When GaAlAs2 (P-4m2) with Mg on 3.12% of the Al sites (3.4×10²⁰ cm⁻³) (ordered alloy, periodic array of neutral dopants, at the undoped r2SCAN lattice, no spin-orbit coupling) is calculated with LAK on r²SCAN geometries (remark: not checked against measurements), the doped-to-undoped band velocity ratio at the Fermi surface, corrected for supercell band folding is 0.94, the unfolded spectral weight at the Fermi wave vector k_F is 89 %, the site-projected band weight on Mg (Fermi surface) is 0.7 % and the replaced-atom character of the undoped band at the Fermi surface is 0.3 %.

We ran HSE06 ΔSCF on r²SCAN geometries on a hydroxyl's O at interstitial H (charge -1; with two electrons trapped on metals) in a-In-Ga-O (cation ratio In:Ga = 1:5) (remark: a learned potential made the glass; without the cell's charged background, about 0.2 eV higher per unit of positive charge; some sites may ionize in a larger cell; some sites aren't minima in HSE06; most sites include a lasting rearrangement of the glass; most sites are probably less stable than at charge +1) and found that its O 1s XPS binding-energy shift from the element's mean in the defect-free film (33-site average) is 0.82 eV, its lowest of 33 site-resolved oxygen 1s binding-energy shifts, with the oxygen mean in the defect-free film taken as zero is 0.14 eV, its highest of 33 site-resolved oxygen 1s binding-energy shifts, with the oxygen mean in the defect-free film taken as zero is 1.97 eV, its O 1s BE shift vs. the defect-free film's O mean (average of the 11 sites with 2 Ga as bonded neighbors) is 0.96 eV, its O 1s BE shift vs. the defect-free film's O mean (average of the 4 sites with 3 Ga as bonded neighbors) is 1.16 eV and its average O 1s binding energy of the 12 sites bonded to 1 In and 1 Ga minus the average for O in the defect-free film is 0.61 eV.

When the reaction Mg-O-H* + Zr(NMe2)4 → Mg-O-Zr(NMe2)3* + HNMe2 (next cycle's ligand exchange; following O-H* + MgCp2 → O-Mg(C5H5)* + CpH and then O-Mg(C5H5)* + H2O → O-Mg(OH)* + CpH; the grafted Mg is bonded to two O and one OH of the surface) on α-cristobalite SiO2(101) with 4.9 single silanols per nm² (1.63 nm² cell) is calculated with r²SCAN+rVV10 (remark: the starting surface has a lower form; charges from the smooth valence density), the Bader atomic charge on the reacting O centre at the saddle point is -1.41 e, the Bader atomic charge on the reacting H centre at the saddle point is 0.60 e, the Bader atomic charge on the reacting Zr centre at the saddle point is 2.40 e and the Bader atomic charge on the reacting N centre at the saddle point is -1.30 e.

When one He atom in amorphous CaMgSi2O6 is calculated with r²SCAN on r²SCAN+rVV10 geometries (remark: not checked against measurements; a learned potential made the glass), the binding energy at the deepest site in the host (free gas as zero, negative if bound, median across 5 cells) is 0.09 eV.